aluminium nitride, Ca on the Al site next to Ca on the Al site (Ca_Al–Ca_Al), charge +1, spin 3/2, about C1 symmetry, nucleus: N with 3 Al at 1.90 to 1.95 Å and 1 Ca at 2.19 Å, 3.46 Å from the atom with the most spin; PBEsol on HSE06 geometries (remark: the ground state is unsure); ¹⁴N isotropic hyperfine coupling constant: 5.28 MHz; ¹⁴N dipolar HFCC A_dip (A∥ = A_iso + 2A_dip): 8.67 MHz; ¹⁴N nuclear quadrupole coupling constant: 3.23 MHz; atomic spin population (Voronoi partitioning): 0.549 electrons
beta-trisilicon tetranitride, Ag on the Si site (Ag_Si), charge -2, spin 1/2, about Cs symmetry, nucleus: N with 3 Si at 1.72 to 1.75 Å, 4.58 Å from the atom with the most spin; PBEsol on HSE06 geometries; ¹⁴N isotropic hyperfine coupling constant: 5.26 MHz; ¹⁴N dipolar HFCC A_dip (A∥ = A_iso + 2A_dip): 1.79 MHz; ¹⁴N nuclear quadrupole coupling constant: -2.04 MHz; atomic spin population (Voronoi partitioning): 0.034 electrons
wurtzite GaN in P63mc, Sc on Ga's site next to a vacancy of N, charge -1, spin 1, about Cs symmetry, nucleus: N with 4 Ga at 1.94 to 2.00 Å, 3.14 Å from the atom with the most spin; PBEsol on HSE06 geometries (remark: the ground state is unsure); ¹⁴N isotropic hyperfine coupling constant: 20.1 MHz; ¹⁴N dipolar HFCC A_dip (A∥ = A_iso + 2A_dip): 1.58 MHz; ¹⁴N nuclear quadrupole coupling constant: 0.36 MHz; atomic spin population (Voronoi partitioning): 0.082 electrons
h-boron nitride, C on the B site next to a missing B atom (C_B–V_B), at the measured lattice, charge -1, spin 1/2, about Cs symmetry, nucleus: N with 3 B at 1.44 to 1.50 Å, 2.47 Å from the atom with the most spin; DD-PBE0 on HSE06 geometries; ¹⁴N isotropic hyperfine coupling constant: 8.82 MHz; ¹⁴N dipolar HFCC A_dip (A∥ = A_iso + 2A_dip): 1.28 MHz; ¹⁴N nuclear quadrupole coupling constant: 0.30 MHz; atomic spin population (Voronoi partitioning): 0.021 electrons
m-zirconium(IV) oxide, N on the O site next to Y on the Zr site (N_O–Y_Zr), charge -1, spin 1/2, on the O site with 4 Zr at a mean 2.21 Å, about C1 symmetry, nucleus: N with 3 Zr at 2.17 to 2.25 Å and 1 Y at 2.46 Å, part of the defect and with the most spin; DD-PBE0 on HSE06 geometries (remark: this charge is never the stable one); ¹⁴N isotropic hyperfine coupling constant: 15.3 MHz; ¹⁴N dipolar HFCC A_dip (A∥ = A_iso + 2A_dip): 35.9 MHz; ¹⁴N nuclear quadrupole coupling constant: 6.04 MHz; atomic spin population (Voronoi partitioning): 0.812 electrons
wurtzite ZnO in P63mc, Ag on Zn's site next to N on O's site, charge +3, spin 1/2, about Cs symmetry, nucleus: N with 1 O at 1.23 Å and 1 Ag at 2.04 Å, part of the defect and with the most spin; PBEsol on HSE06 geometries; ¹⁴N isotropic hyperfine coupling constant: 12.8 MHz; ¹⁴N dipolar HFCC A_dip (A∥ = A_iso + 2A_dip): 34.6 MHz; ¹⁴N nuclear quadrupole coupling constant: 3.42 MHz; atomic spin population (Voronoi partitioning): 0.682 electrons
ferroelectric orthorhombic hafnium(IV) oxide, N on the O site next to a H interstitial defect (N_O–H_i), charge -1, spin 1/2, on the O site with 3 Hf at a mean 2.10 Å, about C1 symmetry, nucleus: N with 1 H at 1.02 Å and 3 Hf at 2.09 to 2.24 Å, part of the defect, 3.46 Å from the atom with the most spin; PBEsol on HSE06 geometries (remark: this charge is never the stable one; the electron may be partly the host's own); ¹⁴N isotropic hyperfine coupling constant: -0.16 MHz; ¹⁴N dipolar HFCC A_dip (A∥ = A_iso + 2A_dip): 0.13 MHz; ¹⁴N nuclear quadrupole coupling constant: 2.28 MHz; atomic spin population (Voronoi partitioning): 0.002 electrons
4H-carborundum in P63mc, hexagonal, N on the C site next to Si on the C site (N_C–Si_C), 4H polytype, charge 0, spin 1/2, on the hexagonal site of C and the quasi-cubic site of C, about Cs symmetry, nucleus: N with 4 Si at 1.88 to 1.91 Å, part of the defect, 1.91 Å from the atom with the most spin; HSE (remark: this charge is never the stable one); ¹⁴N isotropic hyperfine coupling constant: 87.1 MHz; ¹⁴N dipolar HFCC A_dip (A∥ = A_iso + 2A_dip): 0.82 MHz; ¹⁴N nuclear quadrupole coupling constant: -0.88 MHz; EFG asymmetry (Vxx − Vyy)/Vzz: 0.78; atomic spin population (Voronoi partitioning): 0.060 electrons; s-orbital spin population in the atom's PAW sphere: 0.026 electrons